Within HSE06 ΔSCF on r2SCAN+rVV10 geometries, a surface Al atom (bonded to 4 O, and to F of the adsorbate; 2.4 Å below the adsorbate-free surface's top heavy atom) beside intact adsorbed MoF6 on am-Al$_{2}$O$_{3}$ with a surface OH concentration of 7.2 per nm² (areal coverage of 0.90 per square nanometer) (remark: its lab check passed, but had no case like this; one small patch, and a learned potential made the glass; the surface is metastable, as it has a lower form; includes a rearrangement of the slab; at best metastable, as a reacted form is lower; a bond of the surface opens) is found to have an Al 2p3/2 CLS relative to the substrate component of 1.04 eV.